First-principles data

bare RuAl(110), surface Ru atom (bonded to 6 Al and 4 Ru, and to O of the adsorbate; 0.1 Å above the adsorbate-free surface's top heavy atom; one of 2 alike) beside reacted N2O (split into N2 (on Ru) and O (on Al and Ru)), coverage 1.00 per nm² by PBEsol ΔSCF on r²SCAN+rVV10 geometries (remark: its lab check passed, but had no case like this; its calibration, in a metal, may not carry over; other products may be lower) -> Ru 3d5/2 core-level binding energy relative to E_F (calibrated against one experimental peak) 279.05 eV
Ru(0001)-p(2×2)-O (θ = 1/4, hcp sites), surface Ru atom (bonded to 9 Ru, and to C of the adsorbate; 1.1 Å below the adsorbate-free surface's top heavy atom) beside reacted COS (split into CO (on Ru) and S (on Ru)), coverage = 0.99/nm2 by PBEsol ΔSCF on r²SCAN+rVV10 geometries (remark: its lab check passed, but had no case like this; other products may be lower) -> Ru 3d5/2 core-level binding energy relative to E_F (calibrated against one experimental peak) 279.75 eV, Ru 3d5/2 CLS relative to the substrate component -0.25 eV